With rev-vdW-DF2//r²SCAN+rVV10, we obtain for the reaction AsH3(g) → AsH2* + H* (dissociative adsorption; AsH2 goes to the Ge atom and H to the P atom) at the two atoms of one dimer (bare Ge and bare P) on clean Ge(001)-(2×1) surface (2.56 nm² cell) (remark: r2SCAN+rVV10 missed its lab check on barriers) a transition-state energy relative to the separated reactants of 0.12 eV and an energy barrier of the reverse step of 1.41 eV.